With r²SCAN, we obtain for the Ru_Mo-N_i pair in molybdenum (Mo) [No. 229] (supercell of 108 sites, pair distance 4.84 Å, 1 shared host neighbour, N with 6 neighbouring Mo) a closest N-Mo contact of 1.95 Å.